When K2LiWSb3O12 [P312] (temperature: 300) is calculated with Boltzmann equation in r²SCAN, the average lattice thermal conductivity at 300 K from the Boltzmann transport equation with r2SCAN is 2.55 W m-1 K-1.
We ran r²SCAN+rVV10, from the optical spectrum on In2 Mg1 Te3 [Immm] and found that its intraband plasma frequency is 4.62 eV.
When O6 Sc2 W1 [P321] is calculated with r²SCAN, of the electrons alone, at long wavelengths, the refractive index n is 2.212 and the Δn is 0.086.
We ran a calculation of effective masses (r²SCAN on HSE06+D3's structure, without spin-orbit coupling) on 1T-HfS2 and found that its smallest principal effective mass of holes is 0.27 m_0, its effective hole mass m_h* along the direction of largest mass is 2.47 m_0, its vertical energy spacing from the valence band edge to the next band below is 0.30 eV, its minimum energy separation to the next conduction band for states near the CBM is 2.84 eV and its minimum energy spacing between the highest and second-highest valence bands near the band edge is 0.27 eV.